DFT results

At the r2SCAN level, Hf₇Ir₃ (space group P6₃mc) shows a cell volume per atom of 21 Å3/atom.